{"formula": "amorphous SiO2 with 4.1×10¹⁴ OH/cm²", "case": "reaction O-H* + Ru(EtCp)(NC4H4) → O-Ru(EtCp)* + pyrrole (Ru(EtCp)(NC4H4) = (ethylcyclopentadienyl)(pyrrolyl)ruthenium) at a full inhibitor layer of bis(dimethylamino)dimethylsilane (bound by SiMe2(NMe2)2 + H* → SiC4H12N* + C2H7N; 2.1 per nm²), cell footprint 1.45 nm², gas pressure set to 10 Pa", "xc": "transition-state theory on ωB97M-V//r²SCAN+rVV10", "remark": "not checked against measurements; one patch of a glass that a learned potential made; the slab has a lower form; with estimated vibrations", "−kB d ln k_des/d(1/T) of the gaseous product at 250 °C [eV]": 0.85, "log10[k_des(product) (s⁻¹)] at 250 °C": 9.5}